Computed values

Task: estimate the DFT (PBEsol) result for In4AlP3Sb2 in R3m, #160.
Answer: unit cell dimension a 4.284 Å, lattice constant c 52.52 Å, ρ 4.910 g/cm3, average nearest-neighbor distance ⟨d_NN⟩ 2.546 Å and minimum distance between any two atoms 2.364 Å

Q: What does DFT (PBEsol) give for Al2SiO5 in Cmcm, #63?
A: The bulk modulus B is 222 GPa.
As measured, Al2SiO5 (sillimanite, Pnma) has a bulk modulus of 164 GPa (298 K).

Q: What does PW91 give for ScAl2GaO6 in R3 (remark: doubtful: it includes the strain energy of another functional's geometry)?
A: The E_f is -2.83 eV/atom.

Task: estimate the PBE+D2 result for a 2D form of Sb2Se3 in Pnma, #62 (2L).
Answer: electron affinity 4.21 eV
As measured, Sb2Se3 (Pnma) has an electron affinity of 4.15 eV.

Q: What does DFT (PBE) give for Ti3Cr2N5 in C2/m, #12?
A: The total magnetic moment per atom is 0.45 μB per atom.

Task: estimate the hybrid DFT (HSE06) result for a sheet of GeSb2SeTe3 in R3m (1 layer).
Answer: theoretical energy gap 0.45 eV

Task: estimate the DFT (PBEsol) result for a (11-20)-oriented MgCdTe2 surface in R3m, #160 (t_film = 4.6 Å).
Answer: theoretical lowest direct band-gap energy E_dir 2.388 eV

Q: What does DFT (r2SCAN) give for WAl12 in Im-3, #204?
A: The unit cell dimension a is 7.532 Å.
In the lab, it shows a = 7.58 Å (WAl12 type).